Simulation summary

1. an SnS-type monolayer of PbSe, in a form with no polar shift, on its own relaxed lattice: LDA (remark: not checked against measurements; it has no polar well) energy relative to the polar phase 0.00 meV per 4-atom cell
2. SnS-type SnSe monolayer, at -4% biaxial strain, in a form that is relaxed from a start with the two planes slid opposite ways, and the metals close together between the chalcogens, on the polar form's lattice: LDA (remark: not checked against measurements; the gap closes, so it's sensitive to the k-mesh; it has no polar well) energy relative to the polar phase 309.44 meV per 4-atom cell
3. SnS-type SiGeSeTe monolayer in which Si and Te sit on the upper side and Ge and Se on the lower side, in a form that is relaxed from a start with the two planes slid opposite ways, and the metals close together between the chalcogens, on the polar form's lattice: r2SCAN+rVV10 (remark: not checked against measurements; the gap closes away from the polar form, so it's sensitive to the k-mesh) energy relative to the polar phase -358.20 meV per 4-atom cell
4. Janus monolayer Ge2SSe of SnS type with Ge–S in the top sublayer and Ge–Se in the bottom sublayer, nonpolar reference, fully relaxed: GGA-PBEsol (remark: not checked against measurements) energy relative to the polar phase 41.92 meV per 4-atom cell
5. SnS-type PbS monolayer, nonpolar reference, at the polar phase's lattice: r2SCAN+rVV10 (remark: not checked against measurements; it has no polar well) energy relative to the polar phase 0.00 meV per 4-atom cell
6. an SnS-type monolayer of Sn2SSe (Sn and S above, Sn and Se below), in a form with no polar shift, on its own relaxed lattice: LDA (remark: not checked against measurements) energy relative to the polar phase 8.10 meV per 4-atom cell
7. SnS-type monolayer of SiGeTe2 (Si and Te above, Ge and Te below), displacement switched to the zigzag direction, polar lattice kept: r²SCAN (remark: not checked against measurements; the gap closes away from the polar form, so it's sensitive to the k-mesh; the gap closes, so it's sensitive to the k-mesh) energy relative to the polar phase 166.54 meV per 4-atom cell
8. SnS-type GeSe monolayer, at -2% strain along the zigzag axis with the other axis held, in a form that is relaxed from a start with the two planes slid opposite ways, and the metals close together between the chalcogens, on the polar form's lattice: LDA (remark: not checked against measurements) energy relative to the polar phase 84.36 meV per 4-atom cell
9. SnS-type monolayer of PbGeS2 (Ge and S above, Pb and S below), in a form that is relaxed from a start with the two planes slid opposite ways, and the metals close together between the chalcogens, on the polar form's lattice: r²SCAN (remark: not checked against measurements) energy relative to the polar phase 332.35 meV per 4-atom cell